Computed values

compound	case	method	remark	C_Q(¹⁷O) [MHz]
low-density a-InGaZnO<sub>4</sub> model with ρ = 4.75 g·cm⁻³	O atom (bonded to 2 In and 1 Ga; to 2 In, 1 Ga and 1 Zn without the defect; 3.21 Å from the defect) at an O vacancy holding one H (charge -1; as H on metal; the missing O was bonded to 1 In and 3 Zn; nearest metals Zn at 1.7 Å, In at 2.0 Å, Zn at 2.3 Å, Zn at 3.1 Å and Zn at 3.2 Å)	HSE06 on r2SCAN geometries	such values missed their lab check; a learned potential made the glass; it may ionize in a larger cell; metals trap two of the electrons, and in HSE06 such forms are almost never as stable as charge +1	4.99